Calculations on In2Zn2LuY3 [No. 107] with hybrid DFT (HSE06) yield an electronic density of states near the Fermi level (within about 0.4 eV) of 0.490 states/eV per atom, a Hill shear modulus of 39.70 GPa, a polycrystalline Young's modulus (Hill) of 98.36 GPa, a highest Γ-point phonon frequency of the simulation cell of 182.3 cm-1, a mixing enthalpy with respect to P4/mmm Y2ZnIn and P4/mmm Lu2ZnIn of -0.356 meV/atom and a ν_VRH of 0.239.

Calculations on SrAg2 [C2/m] with OFR2 yield an electronic density of states near the Fermi level (within about 0.4 eV) of 0.383 states/eV per atom.

With vdW-DF-cx, we obtain for A15 RhNb3 an electronic density of states near the Fermi level (within about 0.4 eV) of 0.934 states/eV per atom.

With LDA (VWN), we obtain for Lu2ZnIn [P4/mmm] an electronic density of states near the Fermi level (within about 0.4 eV) of 0.635 states/eV per atom.